Task: estimate the DFT-r2SCAN result for CrFeO3 (R32, No. 155).
Answer: largest spin moment on one atom 3.999 μB